Simulation summary

With LDA, we obtain for a bilayer of GaSe-type Ga2SSe (S-Ga-Ga-Se from the bottom) on GaSe-type Ga2SSe (Se-Ga-Ga-S from the bottom) in AbbA AccA stacking (site order: bottom to top, uppercase = anion) (remark: not checked against measurements) an energy referenced to the AbbA BaaB stacking configuration of 56.63 meV per unit cell and a van der Waals gap (distance between facing atomic planes) of 3.732 Å.